| formula | case | functional | remark | result |
|---|---|---|---|---|
| the 180° domain wall on (100) in polar orthorhombic (Pca21) HfO2 | with the tetragonal pattern kept and the polar layers in register, strained across the polar axis by +1.5% along a and 0% along b | DFT-PBEsol | not checked against measurements | EDW 238.2 mJ/m²; energy barrier for collective wall migration by one step (O remains in its cation tetrahedron) 126.6 mJ/m²; polarization step across the wall, oxygen staying in its cation tetrahedron 102.9 μC/cm2 |
| 180° domain wall parallel to (101̄0) in GaN (wurtzite, P6_3mc) | IDB*, zigzag orientation, biaxial strain ε = -1% in the plane normal to [0001] | HSE06 on r2SCAN+rVV10 geometries | not checked against measurements | EDW 328.6 mJ/m²; Peierls barrier of the domain wall per unit area 598.2 mJ/m² |
| 180° domain wall on the (010) plane of Pca2_1 ZrO₂ | with the tetragonal pattern reversed and the polar layers in register, which is locally Pbca, strained across the polar axis by 0% along a and -1.5% along b | LDA on r2SCAN+rVV10 geometries | not checked against measurements | EDW -43.4 mJ/m²; coherent wall-motion barrier per step with O passing through the cation plane 178.0 mJ/m² |
| 180° domain wall parallel to (112̄0) in SiC (wurtzite, P6_3mc) | armchair 180° wall, a-lattice strained biaxially by +4%, ⊥ Ps | HSE06 on r2SCAN+rVV10 geometries | not checked against measurements | EDW 444 mJ/m²; Peierls barrier of the domain wall per unit area 511.1 mJ/m² |
| 180° domain wall on the (100) plane of Pca2_1 Hf₀.₅Zr₀.₅O₂ | with the tetragonal pattern kept and the polar layers shifted by half a cell, cations ordered in planes that alternate along c, at -3% biaxial strain across the polar axis | r2SCAN+rVV10 | not checked against measurements | EDW 550.2 mJ/m²; energy barrier for collective wall migration by one step (O remains in its cation tetrahedron) 9.7 mJ/m²; polarization step across the wall, oxygen staying in its cation tetrahedron 127.5 μC/cm2; expansion normal to the domain wall -6 pm |
| 180° domain wall parallel to (213̄0) in Al₀.₀₈₃Ga₀.₉₁₇N (wurtzite, P6_3mc) | IDB* structure, kink-kink separation 2.5 cells, kink-mediated wall motion using the existing kinks, one random occupation of 216 sites | LDA on r2SCAN+rVV10 geometries | not checked against measurements | EDW 381 mJ/m² |
| 180° domain wall parallel to (314̄0) in ZnO (wurtzite, P6_3mc) | stepped IDB* (a kink each 3½ cells), propagating through movement of those kinks, under +5% c-plane biaxial strain | DFT-PBEsol | not checked against measurements | EDW 118.3 mJ/m²; Peierls barrier of the domain wall per unit area 25.7 mJ/m²; difference in polarization between the domains on either side of the wall 127.5 μC/cm2 |
| 180° domain wall parallel to (101̄0) in AlP (wurtzite, P6_3mc) | IDB*, zigzag orientation, biaxial strain ε = +3% in the plane normal to [0001] | r2SCAN+rVV10 | not checked against measurements | EDW 170.2 mJ/m²; Peierls barrier of the domain wall per unit area 387.7 mJ/m²; electric field at which the barrier to whole-wall motion vanishes at 0 K 29 MV/cm; difference in polarization between the domains on either side of the wall 173.4 μC/cm2 |